formula & method & remark & relative energy vs. the 2H polytype [meV atom⁻¹] \\
\hline
1T-WS₂ & DFT-LDA & doubtful: it includes the strain energy of another functional's geometry & 302.5 \\